cubic antiperovskite Ca$_{3}$AsN(110) slab by r²SCAN (remark: may be polar) => surface energy per unit area 1.8 J/m2
hexagonal Ba$_{3}$Ti$_{3}$O$_{6}$(BO$_{3}$)$_{2}$(10$\bar{1}$0) slab [P$\bar{6}$2m] by r²SCAN => surface energy per unit area 1.0 J/m2